bare anatase TiO2(101), ordered monolayer of the carboxylic acid C12H22O2 (R-COOH → RCOO* + H*, R = undec-10-enyl, H* on a surface anion), 2.58 molecules per nm², 1 per cell by rev-vdW-DF2 (remark: not checked against measurements) -> monolayer formation energy per molecule from the uncoated substrate and the vapor (negative values favorable) -2.00 eV, energy change per unit area on reaction of the gas with the uncoated surface (negative if energy is released) -5.2 eV/nm²
bare Rh(111), ordered monolayer of the phosphonic acid C6H2F5O3P (R-PO(OH)2 → RPO3H* + ½ H2, R = pentafluorophenyl), 4.02 molecules per nm², 2 per cell by optB88-vdW on rev-vdW-DF2 geometries (remark: not checked against measurements) -> monolayer formation energy per molecule from the uncoated substrate and the vapor (negative values favorable) -2.27 eV
clean Ag(111), ordered monolayer of C6H6O (R-OH → RO* + ½ H2, R = phenyl), 3.47 molecules/nm², 1 per cell by r²SCAN+rVV10 on rev-vdW-DF2 geometries (remark: not checked against measurements) -> monolayer formation energy per molecule from the uncoated substrate and the vapor (negative values favorable) -0.36 eV, bare-substrate work function 4.56 eV
bare m-ZrO2(-111) surface, ordered monolayer of the carboxylic acid C12H25NO2 (R-COOH → RCOO* + H*, R = 11-aminoundecyl, H* on a surface anion), 4.51 molecules/nm², 2 per cell by BEEF-vdW on rev-vdW-DF2 geometries (remark: not checked against measurements) -> monolayer formation energy per molecule from the uncoated substrate and the vapor (negative values favorable) -2.17 eV
bare Ir(111), ordered monolayer of the phosphonic acid C11H25O3P (R-PO(OH)2 → RPO3H* + ½ H2, R = undecyl), 3.93 molecules per nm², 1 per cell by rev-vdW-DF2 (remark: not checked against measurements; a thicker slab probably binds a little more strongly) -> monolayer formation energy per molecule from the uncoated substrate and the vapor (negative values favorable) -2.13 eV, energy change per unit area on reaction of the gas with the uncoated surface (negative if energy is released) -8.4 eV/nm²
clean (1-102) facet of α-phase Al2O3, ordered monolayer of C6H6O (R-OH → RO* + H*, R = phenyl, H* on a surface anion), 4.11 molecules/nm², 2 per cell by BEEF-vdW on rev-vdW-DF2 geometries (remark: not checked against measurements) -> monolayer formation energy per molecule from the uncoated substrate and the vapor (negative values favorable) -1.65 eV
clean (111) facet of Cu2O, ordered monolayer of the carboxylic acid C12H25NO2 (R-COOH → RCOO* + H*, R = 11-aminoundecyl, H* on a surface anion), 3.23 molecules/nm², 1 per cell by BEEF-vdW on rev-vdW-DF2 geometries (remark: not checked against measurements; a non-stoichiometric surface may be more stable; protons moved, so the layer isn't quite the equation's product; includes a rearrangement of the surface) -> monolayer formation energy per molecule from the uncoated substrate and the vapor (negative values favorable) -2.12 eV
H-terminated Si(110) (one H per surface Si atom), ordered monolayer of the alkyne C8H6 (Si-H* + R-C≡CH → Si-CH=CHR*, R = phenyl), 3.19 molecules/nm², 2 per cell by BEEF-vdW on rev-vdW-DF2 geometries (remark: not checked against measurements) -> monolayer formation energy per molecule from the uncoated substrate and the vapor (negative values favorable) -2.10 eV
clean Ru(10-10), ordered monolayer of the phosphonic acid C4H11O3P (R-PO(OH)2 → RPO3H* + ½ H2, R = butyl), 3.49 molecules/nm², 2 per cell by BEEF-vdW on rev-vdW-DF2 geometries (remark: not checked against measurements) -> monolayer formation energy per molecule from the uncoated substrate and the vapor (negative values favorable) -2.17 eV, bare-substrate work function 4.96 eV
clean Nb(110), ordered monolayer of the phosphonic acid C8H19O3P (R-PO(OH)2 → RPO3H* + ½ H2, R = octyl), 5.21 molecules/nm², 2 per cell by optB88-vdW on rev-vdW-DF2 geometries (remark: not checked against measurements) -> monolayer formation energy per molecule from the uncoated substrate and the vapor (negative values favorable) -3.94 eV
clean β-Ga2O3(010), ordered monolayer of the thiol C10H5F17S (R-SH → RS* + H*, R = 1H,1H,2H,2H-perfluorodecyl, H* on a surface anion), 2.91 molecules/nm², 2 per cell by BEEF-vdW on rev-vdW-DF2 geometries (remark: not checked against measurements; the uncoated surface has a lower, rebuilt form) -> monolayer formation energy per molecule from the uncoated substrate and the vapor (negative values favorable) -2.83 eV
bare TiN(100), ordered monolayer of the thiol C11H25NS (R-SH → RS* + ½ H2, R = 11-aminoundecyl), 3.2 molecules per nm², 2 per cell by BEEF-vdW on rev-vdW-DF2 geometries (remark: not checked against measurements) -> monolayer formation energy per molecule from the uncoated substrate and the vapor (negative values favorable) -1.64 eV, bare-substrate work function 3.14 eV
clean Pt(111), ordered monolayer of the alcohol C4H10O (R-OH → RO* + ½ H2, R = butyl), 4.28 molecules/nm², 2 per cell by rev-vdW-DF2 (remark: not checked against measurements) -> monolayer formation energy per molecule from the uncoated substrate and the vapor (negative values favorable) 0.12 eV, energy change per unit area on reaction of the gas with the uncoated surface (negative if energy is released) 0.5 eV/nm², bare-substrate work function 5.99 eV
bare hexagonal La2O3(0001), ordered monolayer of the phosphonic acid C8H19O3P (R-PO(OH)2 → RPO3H* + H*, R = octyl, H* on a surface anion), 2.99 molecules/nm², 2 per cell by rev-vdW-DF2 (remark: not checked against measurements; protons moved, so the layer isn't quite the equation's product; includes a rearrangement of the surface) -> monolayer formation energy per molecule from the uncoated substrate and the vapor (negative values favorable) -4.11 eV, energy change per unit area on reaction of the gas with the uncoated surface (negative if energy is released) -12.3 eV/nm²
bare Ti(0001), ordered monolayer of the carboxylic acid C9H18O2 (R-COOH → RCOO* + ½ H2, R = octyl), 5.39 molecules per nm², 2 per cell by r²SCAN+rVV10 on rev-vdW-DF2 geometries (remark: not checked against measurements; r2SCAN+rVV10's magnetism here may be an artefact; a carboxylate has bent over, and binds through its carbon too; without spin, though the layer may be magnetic) -> monolayer formation energy per molecule from the uncoated substrate and the vapor (negative values favorable) -5.59 eV
clean Au(111), ordered monolayer of the phosphonic acid C7H9O3P (R-PO(OH)2 → RPO3H* + ½ H2, R = benzyl), 3.92 molecules/nm², 2 per cell by rev-vdW-DF2 (remark: not checked against measurements; without the herringbone reconstruction) -> monolayer formation energy per molecule from the uncoated substrate and the vapor (negative values favorable) -0.74 eV, energy change per unit area on reaction of the gas with the uncoated surface (negative if energy is released) -2.9 eV/nm², bare-substrate work function 5.49 eV
bare wurtzite ZnO(10-10), ordered monolayer of the carboxylic acid C9H18O2 (R-COOH → RCOO* + H*, R = octyl, H* on a surface anion), 2.98 molecules per nm², 1 per cell by r²SCAN+rVV10 on rev-vdW-DF2 geometries (remark: not checked against measurements) -> monolayer formation energy per molecule from the uncoated substrate and the vapor (negative values favorable) -3.10 eV
clean Al(111), ordered monolayer of C6H6O (R-OH → RO* + ½ H2, R = phenyl), 4.15 molecules/nm², 2 per cell by BEEF-vdW on rev-vdW-DF2 geometries (remark: not checked against measurements; a thicker slab binds a little more weakly) -> monolayer formation energy per molecule from the uncoated substrate and the vapor (negative values favorable) -1.21 eV
bare tetragonal SrTiO3(001), TiO2-ended, ordered monolayer of the amine C6H7N (R-NH2 → RNH2*, R = phenyl), 4.95 molecules/nm², 3 per cell by optB88-vdW on rev-vdW-DF2 geometries (remark: not checked against measurements; not every molecule is bonded to the surface) -> monolayer formation energy per molecule from the uncoated substrate and the vapor (negative values favorable) -1.35 eV
bare Re(0001), ordered monolayer of the phosphonic acid C6H7O3P (R-PO(OH)2 → RPO3H* + ½ H2, R = phenyl), 5.08 molecules per nm², 2 per cell by rev-vdW-DF2 (remark: not checked against measurements) -> monolayer formation energy per molecule from the uncoated substrate and the vapor (negative values favorable) -2.74 eV, energy change per unit area on reaction of the gas with the uncoated surface (negative if energy is released) -13.9 eV/nm², bare-substrate work function 5.28 eV
bare rutile GeO2(110), ordered monolayer of the amine C6H7N (R-NH2 → RNH2*, R = phenyl), 4.2 molecules/nm², 3 per cell by rev-vdW-DF2 (remark: not checked against measurements; sensitive to the slab's thickness; not every molecule is bonded to the surface) -> monolayer formation energy per molecule from the uncoated substrate and the vapor (negative values favorable) -1.49 eV, energy change per unit area on reaction of the gas with the uncoated surface (negative if energy is released) -6.3 eV/nm²
hydroxylated rutile SnO2(110), with 4.7 terminal OH and 4.7 bridging OH per nm², ordered monolayer of the aminosilane C14H16F17NSi (O-H* + R-SiMe2(NMe2) → O-SiMe2R* + HNMe2, R = 1H,1H,2H,2H-perfluorodecyl), 2.33 molecules per nm², 1 per cell by r²SCAN+rVV10 on rev-vdW-DF2 geometries (remark: not checked against measurements; sensitive to the slab's thickness) -> monolayer formation energy per molecule from the uncoated substrate and the vapor (negative values favorable) -1.47 eV
bare RuAl(110), ordered monolayer of the thiol C11H22S (R-SH → RS* + ½ H2, R = undec-10-enyl), 3.99 molecules per nm², 1 per cell by optB88-vdW on rev-vdW-DF2 geometries (remark: not checked against measurements; r2SCAN+rVV10's magnetism here may be an artefact) -> monolayer formation energy per molecule from the uncoated substrate and the vapor (negative values favorable) -3.26 eV
clean Mo(110), ordered monolayer of the thiol C7H8S (R-SH → RS* + ½ H2, R = benzyl), 3.58 molecules/nm², 1 per cell by r²SCAN+rVV10 on rev-vdW-DF2 geometries (remark: not checked against measurements) -> monolayer formation energy per molecule from the uncoated substrate and the vapor (negative values favorable) -3.19 eV, bare-substrate work function 4.76 eV